According to r2SCAN, Sn incorporated on the Si sublattice (Sn_Si) (site 1 of 3) in Ge4Si3C (space group R3m) (1/12 substitution) (remark: doubtful: it includes the strain energy of another functional's geometry) has a ΔE_sub of -1.01 eV.

At the PBEsol level, Sb incorporated on the Te sublattice (Sb_Te) in AgAlTe2 (silver aluminium telluride) (space group R-3m) (1/14 substitution) shows a ΔE_sub of 0.88 eV.